Simulation summary

According to PBEsol, Co2AgCu (space group I4/mmm) has a density of states within about 0.2 eV of the Fermi level of 1.104 states/eV per atom, a mean Fermi velocity of 2.696 10⁵ m/s, a spin polarisation near the Fermi level of -72.56 %, a shear modulus (Hill average) of 51.57 GPa, a Young's modulus (Hill average) of 140.9 GPa and an elastic constant C11 of 216.0 GPa.
According to PBEsol, the (010) surface of Tl3Cd2I7 (space group Pbam) (7.4 Å film) has a calculated smallest direct gap of 2.168 eV.
At the PBEsol level, Nb₃Ga₂C(001) surface (space group P4₁32, no. 213) (8.8 Å film) shows a surface energy of 2.73 J/m².
According to r2SCAN, the Ag_Zn defect in ZnSeO₃ (space group Pnma, no. 62) (1 in 8) has a net spin moment of the cell of 1 μB and a largest spin moment on one atom of 0.440 μB.
At the HISS level, the (110) surface of K2NiO2 (space group I4/mmm) (8.3 Å film) shows a net magnetic moment of 0.40 μB per atom.
According to HSE06, the (100) surface of Y2ScGe2 (space group P4/mbm) (10.9 Å film) (remark: doubtful: it includes the strain energy of another functional's geometry) has a surface energy of 1.55 J/m².
At the SCAN level, PdNi₅Se₈ (space group I4̄m2, no. 119) shows a density of states within about 0.4 eV of the Fermi level of 0.560 states/eV per atom.
At the LDA level, Ba₂SiO₄(010) surface (space group P2₁/m, no. 11) (14.2 Å film) shows an ionization potential of 5.58 eV.